First-principles data

tetragonal YBaCuFeO5 (space group P4mm), uniaxially strained by +2% along [001] | GGA-PBEsol (remark: not the ground state) | lowest zone-center optical phonon frequency (negative if imaginary) 84.74 cm⁻¹
tetragonal CaPdGa6 (space group P4/mmm), lattice fixed to that of CaPdAl6 | HSE06 | lowest zone-center optical phonon frequency (negative if imaginary) 61.77 cm⁻¹
LaYMn2Co2P4 (space group C222) | r²SCAN | lowest zone-center optical phonon frequency (negative if imaginary) 110.1 cm⁻¹
Li5H4F (space group R-3m) | r²SCAN | lowest zone-center optical phonon frequency (negative if imaginary) 140.5 cm⁻¹
MnP-type NiSi (space group Pnma), +2% uniaxial strain along [100] | GGA-PBEsol | lowest zone-center optical phonon frequency (negative if imaginary) 161.0 cm⁻¹
trigonal HfTi2NbN4 (space group P3m1) | MACE-MPA-0 (machine-learned potential) | lowest zone-center optical phonon frequency (negative if imaginary) 116.5 cm⁻¹
tetragonal AuCuIn2Te4 (space group I-4) | r²SCAN | lowest zone-center optical phonon frequency (negative if imaginary) 29.81 cm⁻¹
monoclinic Ba2AgAuSb2 (space group Pc), +1% uniaxial deformation along [100], cell otherwise fixed | r²SCAN | lowest zone-center optical phonon frequency (negative if imaginary) 42.05 cm⁻¹